DFT results

CoIn (Pm-3m) by r2SCAN -> electronic density of states near the Fermi level (within about 0.2 eV) 0.607 states/eV per atom, average v_F 5.165 10⁵ m/s, spin polarisation in the vicinity of the Fermi level -30.52 %, modulus of rigidity (Hill average) 65.94 GPa, VRH-averaged elastic modulus E 168.4 GPa, elastic stiffness coefficient c11 185.7 GPa
YO2 (P42/mnm, no. 136) by PBEsol -> electronic density of states near the Fermi level (within about 0.2 eV) 1.724 states/eV per atom, energy difference ΔE with respect to the C2/m phase 528.6 meV per atom